Calculated properties

Crystal & Symmetry & System & Theory & Remark & Ratio to the clean film's ballistic conductance (along the same crystal direction) \\
\hline
Al$_3$Sc intermetallic & Pm-3m, #221 & free-standing (111) nanofilm (thickness 0.71 nm), 3 atomic layers, with 3.5 H atoms/nm² adsorbed in an ordered layer on the top face, 300 K, current along [10-1] & PBEsol on rescaled r²SCAN geometries & not checked against measurements; for the clean film: very sensitive to the Fermi level & 1.25 \\